revPBE gives a (100) slab of Fe$_3$Mn$_2$ [C2/m, no. 12] (d$_{slab}$ = 6.9 Å) (remark: doubtful) a work function of 4.2 eV.

PET-OMat-S (machine-learned potential) gives Ir$_2$Co$_2$C [P4/mmm, no. 123] (remark: doubtful: the cell and its end members may not have kept one structure) an energy of mixing from Co4C and Ir4C in the Pm-3m structure of -35.38 meV/atom.

DFT-r2SCAN predicts that a (11$\bar{2}$0) slab of Co$_2$Fe [P$\bar{6}$m2, no. 187] (d$_{slab}$ = 4.9 Å) has a work function of 4.4 eV.

DFT-PBE predicts that a (11$\bar{2}$0) slab of ordered Si$_{0.5}$Ge$_{0.25}$Sn$_{0.25}$ [P3m1, no. 156] (6.1 Å film with H-terminated surfaces) has an ionization potential of 5.0 eV.

DFT-r2SCAN gives Cu3Au-type AuAg$_3$ a volume of 17 Å³ per atom.

HSE06@PBE gives a (010) slab of MoHfO$_5$ [Cm, no. 8] (d$_{slab}$ = 3.8 Å) (remark: doubtful: the cells may differ in a second way, such as a distortion that only some of them made, so their differences needn't come from the stated change) a theoretical smallest direct gap of 4.543 eV.

rev-vdW-DF2 gives ZrTi$_2$S$_3$Se$_3$ [P3m1, no. 156] a density of states within about 0.4 eV of the Fermi level of 0.273 states/eV per atom.

DFT-PBE gives the point defect W$_{Tl}^{×}$ in WTl$_2$Cl$_6$ [Fm$\bar{3}$m, no. 225] (36 atoms/cell) a density of states within about 0.4 eV of the Fermi level of 0.827 states/eV per atom.